Q: What does PET-OMAD-S (machine-learned potential) give for a neutral Ti-on-Ta antisite in TiTaAlN (P-6m2) (32-atom cell, from the pure elements)?
A: The formation energy is -1.10 eV.

Q: What does vdW-DF-C09 give for the (001) surface of Ca3InN3 (Cmcm) (12.5 Å film)?
A: The electron affinity is 2.87 eV.